r²SCAN predicts that hexagonal ZnRhTa (space group P63/mmc) (remark: metallic, and in good metals electrons carry most of the heat) has a K/G of 3.28, a speed of longitudinal sound waves of 4.79 km s⁻¹, a shear wave velocity of 2.23 km s⁻¹, a Debye sound velocity vD of 2.51 km s⁻¹, a Debye temp. of 304 K and a minimum lattice thermal conductivity of 0.85 W/(m K). r²SCAN gives tetragonal Ir3MgLa2Ge4 (space group P-4m2) a minimum Ir–Ge interatomic distance of 2.46 angstrom, a minimum Mg–Ge interatomic distance of 2.63 angstrom and a minimum La–Ge interatomic distance of 3.28 angstrom.